ordered SnGeSe1.5Te1.5 (Cm); PET-OMat-S (machine-learned potential); formation enthalpy: -0.19 eV per atom
Ni2AsBr (P-4m2); GGA-PBEsol; formation enthalpy: 0.00 eV per atom
InB3N4 (C2/m); vdW-DF2; formation enthalpy: -0.72 eV per atom
SnPbS2 (P4/mmm); r2SCAN meta-GGA; formation enthalpy: -0.53 eV per atom